Computed values

CuBC4N4 (P-43m) was studied in HSE06 hybrid DFT, where its volume equals 16.1 Å^3/atom. Mn4Ir3PtSn4 (P-43m) was studied in r2SCAN meta-GGA (remark: not the ground state), where its volume equals 19.5 Å^3/atom. ordered Mg₀.₅Zn₀.₅Pb₃S₄ (P1̄) was studied in PET-OMAD-S (machine-learned potential), where its volume equals 23.4 Å^3/atom. Within r2SCAN+SOC, the zirconium molybdenum germanide ZrMoGe (Pnma) is found to have a volume of 17.5 Å^3/atom. the Ru-Co-Al compound Ru₂CoAl₃ (P4/nmm) was studied in SevenNet-0 (machine-learned potential), where its volume equals 13.0 Å^3/atom. Within PET-OMat-S (machine-learned potential), the W-Ta-Nb-Pt compound W₃TaNb₂Pt₆ (C2/m) is found to have a volume of 16.0 Å^3/atom. ordered Cs₀.₈₇₅Na₀.₁₂₅Te (Cm) was studied in SG4, where its volume equals 41.8 Å^3/atom. the Mn-Au-Ga compound MnAuGa₂ (Pmma) was studied in MACE-MPA-0 (machine-learned potential), where its volume equals 16.3 Å^3/atom. TiNb₃C₂N₂ (I4/mmm) was studied in DFT (PBEsol), where its volume equals 10.5 Å^3/atom. Within WC, the lanthanum silver silicide La₂AgSi₂ (C2/m) is found to have a volume of 23.8 Å^3/atom. Within PET-OMat-S+D3(BJ) (machine-learned potential), Mg₂ZnAl₃Sb₃Te₃ (Cm) is found to have a volume of 30.2 Å^3/atom. Within PET-OMat-S (machine-learned potential), the Ir-Rh-Pt-Al compound IrRhPt₄Al₈ (P2/m) is found to have a volume of 15.4 Å^3/atom.